{"compound": "HfZrSnSe6", "space_group": "P3m1", "system": "pressure: 1 GPa", "method": "GGA-PBEsol", "computed VBM–CBM gap [eV]": 0.0}
{"compound": "Pd2PtGa2", "space_group": "C2", "method": "HSE06 hybrid DFT", "computed VBM–CBM gap [eV]": 0.0}
{"compound": "6H-SiC", "space_group": "P63mc", "system": "+1.5% shear strain between [1-100] and [11-20]", "method": "optB88-vdW", "computed VBM–CBM gap [eV]": 2.0, "experimental value": "unstrained SiC (α (mainly 6H), P63mc): band gap 2.86 eV (298 K)"}
{"compound": "Ag2AuIn4", "space_group": "C2/m", "method": "HSE06 hybrid DFT", "computed VBM–CBM gap [eV]": 0.0}